First-principles data

Cd3Zn13Au2Se12Te6 (P1), far pair | r²SCAN | shortest Au–Au distance 5.586 Å